Computed values

Within Tersoff (force field), trigonal GeSi5 in P3m1, #156 (at 4 gigapascals) is found to have a lowest zone-center optical phonon frequency (negative if imaginary) of 63.47 cm-1.
Within r²SCAN+rVV10, tetragonal CdTeMoO6 in P-42_1m, #113 (remark: without LO-TO splitting) is found to have a highest Γ-point phonon frequency of 967 cm-1.